Computed values

- aluminum nitride, nearest-neighbor Zn$_{Al}$–Zn$_{Al}$ pair, charge -1, spin 1/2, about Cs symmetry, nucleus: Zn with 4 N at 1.99 to 2.04 Å, part of the defect, 2.03 Å from the atom with the most spin: DD-PBE0 on HSE06 geometries (remark: the isotropic part lacks core polarization) a$_{iso}$(⁶⁷Zn) -29.9 MHz, Zn-67 anisotropic HFCC A$_{dip}$ (A∥ = A$_{iso}$ + 2A_dip) 4.87 MHz